| crystal | system | method | remark | mean ICOHP of the intact back bonds to Si, Ti before the modification (surface Ti bonded to 1 Cl of the added atoms) [eV] | mean ICOHP of the intact back bonds to Si, Ti after the modification (surface Ti bonded to 1 Cl of the added atoms) [eV] |
|---|---|---|---|---|---|
| rearranged form of bare C54-TiSi2(001), after adsorbing 5.1 Cl per nm² | in-plane supercell area: 1.57 nm2 | r2SCAN+rVV10 | a rebuilt layer, which a real surface needn't reach; from a provisional projection | -1.90 | -1.46 |